First-principles data

With PBEsol, we obtain for Al4N2PSb in Pm (+0.5% uniaxial strain along [001]) a longest Sb–X distance (X = first-shell neighbor) of 2.642 Å and an average lateral strain of -0.145 %.
With r2SCAN, we obtain for In6P4SbAs in Cm (+1.5% biaxial strain in the (010) plane) a longest Sb–X distance (X = first-shell neighbor) of 2.800 Å and a lattice strain Δd/d_0 of the (010) planes of -0.969 %.
With r2SCAN+D3(BJ), we obtain for Sb4Se3 in Pnma (at 2 GPa) a longest Sb–X distance (X = first-shell neighbor) of 2.878 Å and a relative change in volume ΔV/V_0 of -11.43 %.
Calculations on SbO2At in Cmcm with r2SCAN+D3(BJ) yield a longest Sb–X distance (X = first-shell neighbor) of 2.109 Å.
With HSE06, we obtain for Ga2Al2As3Sb in C2 (-2% biaxial strain in the (001) plane) a longest Sb–X distance (X = first-shell neighbor) of 2.616 Å and a lattice strain Δd/d_0 of the (001) planes of 1.473 %.
Calculations on In4GaP4Sb in Imm2 (at 3 GPa) with HSE06 yield a longest Sb–X distance (X = first-shell neighbor) of 2.719 Å and a relative change in volume ΔV/V_0 of -4.088 %.
Calculations on Rb4Li2BiSb in Amm2 (+3% uniaxial strain along [001]) with HSE06 yield a longest Sb–X distance (X = first-shell neighbor) of 2.703 Å and an average lateral strain of -0.809 %.
Calculations on GaAlB2Sb4 in Pmm2 with r2SCAN yield a longest Sb–X distance (X = first-shell neighbor) of 2.608 Å.
With r2SCAN, we obtain for InAl2P2Sb in Cm (+1.2% uniaxial strain along [100]) a longest Sb–X distance (X = first-shell neighbor) of 2.820 Å and an average lateral strain of -0.256 %.
With r2SCAN, we obtain for In4GaAsSb4 in Imm2 (+2.4% biaxial strain in the (001) plane) a longest Sb–X distance (X = first-shell neighbor) of 2.838 Å and a lattice strain Δd/d_0 of the (001) planes of -2.516 %.
With r2SCAN, we obtain for BiSbO3 in Pna21 (+3% uniaxial strain along [100]) a longest Sb–X distance (X = first-shell neighbor) of 2.019 Å and an average lateral strain of -0.828 %.
Calculations on In3Ga2P2Sb3 in C2 (-0.8% biaxial strain in the (010) plane) with r2SCAN yield a longest Sb–X distance (X = first-shell neighbor) of 2.822 Å and a lattice strain Δd/d_0 of the (010) planes of 0.777 %.
With r2SCAN, we obtain for Al3PAsSb in C222 (-2% uniaxial strain along [010]) a longest Sb–X distance (X = first-shell neighbor) of 2.616 Å and an average lateral strain of 0.664 %.
With r2SCAN, we obtain for InAl3Sb2As2 in Cm (-0.8% biaxial strain in the (010) plane) a longest Sb–X distance (X = first-shell neighbor) of 2.736 Å and a lattice strain Δd/d_0 of the (010) planes of 0.513 %.
Calculations on Al8P5Sb3 in Pm (+1.5% biaxial strain in the (010) plane) with HSE06 yield a longest Sb–X distance (X = first-shell neighbor) of 2.694 Å and a lattice strain Δd/d_0 of the (010) planes of -0.867 %.
Calculations on GaBAsSb in Pmm2 (at 3 GPa) with r2SCAN yield a longest Sb–X distance (X = first-shell neighbor) of 2.536 Å and a relative change in volume ΔV/V_0 of -3.379 %.
With r2SCAN, we obtain for Ga2AsSb in Cm (+3% uniaxial strain along [100]) a longest Sb–X distance (X = first-shell neighbor) of 2.680 Å and an average lateral strain of -0.520 %.